Calculations on Zr2NiIn8 intermetallic (P4/mmm) (without spin polarization) with r2SCAN yield a formation energy per atom of -0.25 eV atom⁻¹.

Calculations on GdPt2Si2 (gadolinium platinum silicide) (P4/nmm) with r2SCAN+rVV10 yield a formation energy per atom of -1.15 eV atom⁻¹.

With r2SCAN+U, we obtain for CuFe7O12 (copper iron oxide) (C2) a formation energy per atom of -1.52 eV atom⁻¹.

Calculations on Cs3Fe2Cl9 (P-3m1) with r2SCAN+rVV10 yield a formation energy per atom of -1.75 eV atom⁻¹.